Computed values

RPBE on r2SCAN+rVV10 geometries predicts that one Cs atom on suspended single-layer 1H-MoS₂ with a vacancy cluster of one Mo plus its six nearest-neighbour S atoms (remark: not checked against measurements; the empty opening is metastable; assumes that the spin changes freely) has a barrier to pass through the sheet from where it lands of 1.94 eV.
rev-vdW-DF2 on r2SCAN+rVV10 geometries gives one Pt atom on free-standing pristine monolayer 1T-HfSe2 (remark: not checked against measurements) a barrier to pass through the sheet from where it lands of 1.31 eV.
RPBE on r2SCAN+rVV10 geometries predicts that Pt single atom + V_Te(top) in free-standing 1H-MoTe₂ monolayer (remark: not checked against measurements; from below, a trap on the path costs more to leave) has a barrier to pass through the sheet from where it lands (from above) of 3.14 eV and a barrier to pass through the sheet from where it lands (from below) of 0.64 eV.
r2SCAN+rVV10 predicts that one Mg atom on a free-standing h-BN sheet, one layer thick, with a 21.8° grain boundary built from 5-7 dislocation cores with N-N bonds (remark: not checked against measurements; the highest hop lies on one face, not in the crossing) has a barrier to pass through the sheet from where it lands (from above) of 1.72 eV and a barrier to pass through the sheet from where it lands (from below) of 2.05 eV.
RPBE on r2SCAN+rVV10 geometries gives single Mg atom on freestanding 1T-HfS₂ monolayer with two S vacancies at nearest sites on opposite faces (remark: not checked against measurements) a barrier to pass through the sheet from where it lands of 2.07 eV.
RPBE on r2SCAN+rVV10 geometries predicts that single Pt atom on defective monolayer h-BN (free-standing, single B vacancy) (remark: not checked against measurements; leaving the opening costs more) has a barrier to pass through the sheet from where it lands of 1.45 eV.
rev-vdW-DF2 on r2SCAN+rVV10 geometries gives one Fe atom on free-standing monolayer h-BN with a single B vacancy (remark: not checked against measurements; leaving the opening costs more) a barrier to pass through the sheet from where it lands of 0.96 eV.
rev-vdW-DF2 on r2SCAN+rVV10 geometries gives one Nb atom on free-standing pristine monolayer GaS (remark: not checked against measurements; the top is a crossing of two electronic states; a trap on the path costs more to leave; the highest hop lies on one face, not in the crossing; this method shows no barrier at that structure) a barrier to pass through the sheet from where it lands of -0.01 eV.